Calculated properties

Crystal; Symmetry; Functional; Result
LaIrPN; P4/nmm; r²SCAN; "mean Bader basin volume (La) 19.9 Å³; mean Bader basin volume (Ir) 17.5 Å³; mean Bader basin volume (P) 10.6 Å³; mean Bader basin volume (N) 15.5 Å³"
RbAcHgO3; P21/m; r²SCAN; r2SCAN gap without the coupling 2.80 eV
C₁₂H₈AgF₆N₆P; P-1; r2SCAN+rVV10; distance to the next valence band 1.65 eV
Ra₂RuF₈; C2/m; r²SCAN; mean spins with what they induce (Ru) 2 μB